Calculated properties

## SrSiV₂O₈ in P-3, neutral v_O center (3-fold site), relative to the pure elements, supercell of 36 atoms
vdW-DF-C09 results
remark: doubtful: it includes the strain energy of another functional's geometry
E_form: 5.49 eV